First-principles data

With PBEsol ΔSCF on r²SCAN+rVV10 geometries, we obtain for an N atom (in C8H24N4Ta; bonded to 2 C and Ta; N-C 1.45 Å, N-Ta 2.04 Å) of reacted Ta(NMe2)5 (split into C8H24N4Ta (on Al and Ru), C2H5N (on Al and Ru) and H (on Ru)) on clean RuAl(110) surface (coverage 1.00 × 10¹⁴ cm⁻²) (remark: not checked against measurements; other products may be lower; the hole is probably overscreened in this small cell; a charge-transfer final state, so the main line may lie higher) a core-level N 1s binding-energy shift (relative to N bonded to 2 C and Ta in gaseous Ta(NMe2)5, a mean over 5 such atoms, after adding the adsorbate-free surface's work function) of 0.20 eV.
With PBEsol ΔSCF on r²SCAN geometries, we obtain for a defect pair of Y replacing Al and Zn replacing Al in wurtzite AlN (charge -1, atom: N with 2 Al at 1.82 Å, 1 Zn at 2.01 Å and 1 Y at 2.15 Å, 2.0 Å from the defect) (remark: such values missed their lab check) a core-level N 1s binding-energy shift (relative to the perfect crystal) of -1.33 eV.